First-principles data

Compound  Symmetry  Case  Theory  Result
Fe3PtNi2  C2/m, no. 12  +1% biaxial strain in the (001) plane  DFT (PBE)  unit cell dimension a 8.299 Å; unit-cell parameter b 3.678 Å; cell parameter along the c axis 5.159 Å; ρ_calc 10.75 g/cc; mean distance to the closest neighbouring atom 2.523 Å; smallest first-neighbour distance of iron 2.503 Å
NaLiTa2S6  Cmmm, no. 65  -  r2SCAN meta-GGA  unit cell dimension a 9.158 Å; unit-cell parameter b 9.187 Å; cell parameter along the c axis 4.834 Å; ρ_calc 4.771 g/cc; mean distance to the closest neighbouring atom 2.506 Å